Calculated properties

| Compound | Case | Theory | Remark | Result |
|---|---|---|---|---|
| adsorbate-free Ir(111) | band of the bend of CH bonded to two C and Co (the 6th highest in wavenumber of 6 such; 4 modes per cell) at the reacting site after the step CoCp(CO)2 → Co(C5H5)(CO)* + CO*, 1.0 nm² cell | rev-vdW-DF2 | not checked against measurements; the product may have lower forms | infrared intensity (per cell, field normal to the surface) 30 km/mol |
| hydroxylated (-111)-oriented monoclinic HfO2 surface with 2.3 × 10¹⁴ terminal and 2.3 × 10¹⁴ bridging OH per cm² | band of the Hf-O stretch of O bonded to two Hf and Ru (mixed with the antisymmetric Hf-O stretch of O bonded to three Hf and Ru; Ru-O stretch of O bonded to two Hf and Ru; the higher in wavenumber of 2 such; one mode per cell) at the reacting site after the step O-H* + RuCp2 → O-Ru(C5H5)* + CpH, 1.3 nm² cell | DFT-PBEsol | not checked against measurements; the product may have lower forms; less sure, as it couples to atoms that were held; rough, from few k-points | infrared intensity (per cell, summed over both in-plane directions) 200 km/mol |
| (101) surface of α-cristobalite SiO2 with 4.9 Q³ silanols/nm² | band of the umbrella of CH3 bonded to C (mixed with the wag of CH2 bonded to C and O; 3 modes per cell) at the reacting site after the step O-H* + Hf(OEt)4 → O-Hf(OEt)3* + EtOH, 1.6 nm² cell | rev-vdW-DF2 | not checked against measurements; the product may have lower forms | infrared intensity (per cell, field normal to the surface) 1.1 km/mol |
| hydroxylated α-Al2O3(0001) with a bridging OH density of 15.3 nm⁻² | band of the bend of OH bonded to two Al (the highest in wavenumber of 3 such; one mode per cell) at the reacting site after the step O-SiMe3* + Al2Me6 → O-Al2Me5* + SiMe4 (earlier: SiMe3(NMe2) binds at O-H and loses NMe2 as HNMe2), 1.4 nm² cell | rev-vdW-DF2 | not checked against measurements; the product may have lower forms | infrared intensity (per cell, field normal to the surface) 4.8 km/mol |